Computed values

Q: What does TM give for Re_Zn in zinc-blende ZnS (with 25% rhenium) (remark: doubtful: the moment doesn't fit the electron count, so bands are partly filled on this k-mesh)?
A: The total magnetic moment per cell is 0.759 μ_B and the largest on-site spin moment is 0.419 μ_B.

Task: estimate the r2SCAN result for v_O⁰ (site 3 of 3) in double perovskite NaLa2IrO6 (simulation box of 40 atoms).
Answer: total magnetic moment per cell 6 μ_B and largest on-site spin moment 0.880 μ_B